Computed values

When Al0.5Ga0.5As (alloy, F-43m) is measured, the thermal conductivity is 11 W/(m K) (alloy). CuAu-ordered GaAlAs2 [P-4m2] (temperature: 300, grain: 20) was studied in r²SCAN, where its c-axis κ$_{lat}$ at 300 K from first-principles Boltzmann transport (r²SCAN) equals 38.72 W/(m·K).

orthorhombic AgZnInTe$_{3}$ [C222] (temperature: 300) was studied in r²SCAN, where its c-axis κ$_{lat}$ at 300 K from first-principles Boltzmann transport (r²SCAN) equals 2.31 W/(m·K).

GaAl4Sb5 [I-4] (temperature: 300) was studied in r2SCAN+rVV10, where its c-axis κ$_{lat}$ at 300 K from first-principles Boltzmann transport (r²SCAN) equals 38.66 W/(m·K).

orthorhombic Lu$_{2}$CdO$_{4}$ [Pnma] (temperature: 300) was studied in r²SCAN, where its c-axis κ$_{lat}$ at 300 K from first-principles Boltzmann transport (r²SCAN) equals 0.92 W/(m·K).

tetragonal Ga$_{2}$GeTe [I-42d] (temperature: 300) was studied in r2SCAN+rVV10, where its c-axis κ$_{lat}$ at 300 K from first-principles Boltzmann transport (r²SCAN) equals 9.55 W/(m·K).

Within r²SCAN, tetragonal Zn$_{5}$Se$_{4}$S [I-4] (temperature: 300) is found to have a c-axis κ$_{lat}$ at 300 K from first-principles Boltzmann transport (r²SCAN) of 15.15 W/(m·K).

Within r²SCAN, tetragonal MgCdSe$_{2}$ [I-42d] (temperature: 300) is found to have a c-axis κ$_{lat}$ at 300 K from first-principles Boltzmann transport (r²SCAN) of 5.79 W/(m·K).

Within r2SCAN+rVV10, orthorhombic MgGa$_{2}$SiN$_{4}$ [Pmn2$_{1}$] (temperature: 300, grain: 20) is found to have a c-axis κ$_{lat}$ at 300 K from first-principles Boltzmann transport (r²SCAN) of 77.61 W/(m·K).

BiGeTe3 [R-3] (temperature: 300) was studied in r2SCAN+D4, where its c-axis κ$_{lat}$ at 300 K from first-principles Boltzmann transport (r²SCAN) equals 0.72 W/(m·K).

tetragonal Ga$_{4}$GeSb$_{2}$Te [I-4] (temperature: 300) was studied in r2SCAN+rVV10, where its c-axis κ$_{lat}$ at 300 K from first-principles Boltzmann transport (r²SCAN) equals 12.05 W/(m·K).

cubic La$_{3}$YO$_{6}$ [Ia-3] (temperature: 300) was studied in r²SCAN, where its c-axis κ$_{lat}$ at 300 K from first-principles Boltzmann transport (r²SCAN) equals 6.44 W/(m·K).

Within r2SCAN+rVV10, tetragonal CdBe$_{4}$Te$_{5}$ [I-4] (temperature: 300) is found to have a c-axis κ$_{lat}$ at 300 K from first-principles Boltzmann transport (r²SCAN) of 11.45 W/(m·K).

orthorhombic TlLaF$_{4}$ [Pnma] (temperature: 300) was studied in r²SCAN, where its c-axis κ$_{lat}$ at 300 K from first-principles Boltzmann transport (r²SCAN) equals 0.60 W/(m·K).